Calculations on a-Ti₀.₃₉Hf₀.₃₁Zr₀.₁₉Nb₀.₁₁O₂.₀₅₅ with r²SCAN+rVV10 (remark: a learned potential made the glass) yield an amorphous limit of thermal conductivity (Cahill–Pohl) at room temperature of 1.0 W/(m·K), a high-temperature k_min from the Cahill model of 1.2 W/(m·K), a compressional wave velocity of 5.39 km/s and a transverse sound velocity of 2.85 km/s.